{"compound": "Ru6Nb7B8", "space_group": "P6/m", "system": "(11-20)-oriented surface, terminated by Nb (out of NbB) over Nb, B (out of NbB) and Ru", "method": "DFT (r2SCAN)", "outward displacement of the outermost Nb atoms relative to the slab centre [Å]": -0.30}
{"compound": "germanium", "system": "substitutional nitrogen dopant next to a substitutional aluminum dopant", "method": "DFT (r2SCAN)", "metastable acceptor ionization energy (0/−) [eV]": 0.30, "metastable ε(−/2−) − Ev [eV]": 0.34}
{"compound": "defect chalcopyrite zinc indium selenide", "system": "(110)-oriented surface, terminated by half a layer of ZnIn over Se, from the bulk band edges", "method": "hybrid DFT (HSE06)", "CBM depth below vacuum [eV]": 4.3}
{"compound": "HgCuAgSiS4", "space_group": "I-4", "system": "(112)-oriented surface, terminated by S over AgCuHgSi, from the bulk band edges", "method": "hybrid DFT (HSE06)", "ionization potential (IP) [eV]": 7.2}
{"compound": "BiInTeS2", "space_group": "P21/m", "system": "Mg on In's site", "method": "r2SCAN+rVV10 with HSE06 band edges", "number of unpaired electrons in the +1 charge state": 0.00, "number of unpaired electrons in the 0 charge state": 1, "number of unpaired electrons in the -1 charge state": 0.00}
{"compound": "TaTlS3", "space_group": "Pnma", "system": "tungsten incorporated on the tantalum sublattice, defect formation energy minimized over growth conditions", "method": "r2SCAN with HSE06 band edges", "E_form at the VBM (q = +1) [eV]": 0.37, "E_form at the VBM (q = 0) [eV]": 1.10, "E_form at the VBM (q = -1) [eV]": 2.14}
{"compound": "MgBe2S3", "space_group": "Cc", "system": "(33-1) surface, ending in S over MgBe2S", "method": "DFT (r2SCAN)", "mean surface excess energy per unit area [J/m2]": 0.62, "mean tensile surface stress averaged over in-plane directions [N/m]": 0.3}
{"compound": "ScCuSrS3", "space_group": "Cmcm", "method": "r2SCAN with HSE06 band edges", "p-type Fermi-level pinning energy relative to the valence band maximum [eV]": -0.39, "n-type doping limit (E_CBM − EF) [eV]": 0.42}
{"compound": "La6Sb5Te", "space_group": "C2/m", "system": "(131)-oriented surface, terminated by La6Sb5Te over La6Sb5Te", "method": "r2SCAN+rVV10", "direction-averaged surface stress (tensile positive) [N/m]": 0.9}
{"compound": "nickel hydroxide", "space_group": "P-3m1", "system": "(0001)-oriented surface, terminated by H over O", "method": "r2SCAN+U+rVV10", "outward displacement of the outermost H atoms relative to the slab centre [Å]": -0.01}
{"compound": "WNa5O4N", "space_group": "Cmc21", "system": "(100)-oriented surface, terminated by 2 Na over 2 O", "method": "DFT (r2SCAN)", "occupied surface-state level above the bulk VBM [eV]": 0.12, "direction-averaged surface stress (tensile positive) [N/m]": 0.0}
{"compound": "Al3O3N", "space_group": "R-3m", "system": "nitrogen vacancy", "method": "r2SCAN with HSE06 band edges", "remark": "further charges may be stable", "number of unpaired electrons in the +3 charge state": 0.00, "number of unpaired electrons in the +2 charge state": 1, "number of unpaired electrons in the +1 charge state": 0.00, "number of unpaired electrons in the 0 charge state": 1}
{"compound": "PtB2S4O16", "space_group": "P-1", "method": "r2SCAN+rVV10", "χ (monolayer) [eV]": 4.71, "monolayer thickness excluding van der Waals radii [Å]": 5.44, "stacking period per layer in the parent crystal [Å]": 5.21, "shortest distance between atoms in adjacent layers [Å]": 2.90}
{"compound": "GeAs2Te4", "space_group": "R-3m", "method": "r2SCAN+rVV10", "NN As–Te separation [Å]": 2.83, "NN Ge–Te separation [Å]": 2.93}
{"compound": "perovskite barium zirconium sulfide", "space_group": "Pnma", "system": "zirconium interstitial, defect formation energy minimized over growth conditions", "method": "r2SCAN+rVV10 with HSE06 band edges", "remark": "further charges may be stable", "ΔHf (EF = E_VBM + Eg/2) [eV]": -1.36}
{"compound": "Pd5SnSi", "space_group": "P4/mmm", "system": "(100) surface, ending in Pd2Sn over Pd3Si", "method": "DFT (r2SCAN)", "vacuum work function [eV]": 4.2}
{"compound": "GaGd3O6", "space_group": "Cmc21", "system": "(110)-oriented surface, terminated by O over Gd, O and Ga", "method": "DFT (r2SCAN)", "on-site magnetic moment μ of the outermost Gd atoms [μB]": 6.78}
{"compound": "InScO3", "space_group": "R-3", "system": "self-trapped hole", "method": "DFT (r2SCAN)", "trapping energy E_trap [eV]": 0.43, "height of the level above the top of the valence band [eV]": 1.32, "lattice distortion energy [eV]": 0.89, "migration barrier [eV]": 0.14}
{"compound": "AgLaCaTe3", "space_group": "P21/m", "system": "vanadium incorporated on the calcium sublattice", "method": "r2SCAN+rVV10 with HSE06 band edges", "remark": "further charges may be stable", "number of unpaired electrons in the +1 charge state": 2, "number of unpaired electrons in the 0 charge state": 3}
{"compound": "Pt2Al0.75In2.25", "space_group": "P-3m1", "system": "random alloy", "method": "DFT (r2SCAN)", "formation enthalpy [eV atom⁻¹]": -0.7}
{"compound": "GeIrSe", "space_group": "P21", "system": "interstitial H, in the growth that favours it most", "method": "r2SCAN with HSE06 band edges", "remark": "further charges may be stable", "ΔHf (EF = E_VBM + Eg/2) [eV]": 1.07}
{"compound": "NiAsSe", "space_group": "P213", "system": "(110) surface, ending in half a plane of Se over Ni2AsSe", "method": "DFT (r2SCAN)", "vacuum work function [eV]": 5.1}
{"compound": "wurtzite ZnTe", "space_group": "P63mc", "system": "F on Te's site", "method": "hybrid DFT (HSE06)", "ε(+/−) − Ev [eV]": 1.38, "Ec − ε(+/−) [eV]": 0.96}
{"compound": "beta-vanadium pentoxide", "system": "nitrogen incorporated on the oxygen sublattice, defect on 2e at 0.44, 0.25, 0.32, at the chemical potentials of the phases the host would decompose to", "method": "r2SCAN+rVV10 with HSE06 band edges", "remark": "further charges may be stable", "E_form at the VBM (q = +3) [eV]": -0.06, "E_form at the VBM (q = +2) [eV]": 0.98, "E_form at the VBM (q = +1) [eV]": 2.81, "E_form at the VBM (q = 0) [eV]": 4.71, "E_form at the VBM (q = -1) [eV]": 6.18}